Simulation summary

r2SCAN ΔSCF on r2SCAN+rVV10 geometries run on bare, unpassivated (110) NiAl, F atom (bonded to 2 Al of the surface; one of 2 alike) of reacted XeF2 (split into Xe (with no bond to the surface) and 2 × F (on Al)), 1.08 nm⁻² coverage (remark: its lab check passed, but had no case like this; other products may be lower) finished: F 1s BE (vs. EF, one-point calibration to experiment) = 684.95 eV
RPBE ΔSCF on r2SCAN+rVV10 geometries run on adsorbate-free W(110), F atom (bonded to 3 W of the surface) of reacted MoF6 (split into F4Mo (on W) and 2 × F (on W)), 0.88 nm⁻² coverage (remark: its lab check passed, but had no case like this; other products may be lower) finished: F 1s BE (vs. EF, one-point calibration to experiment) = 684.82 eV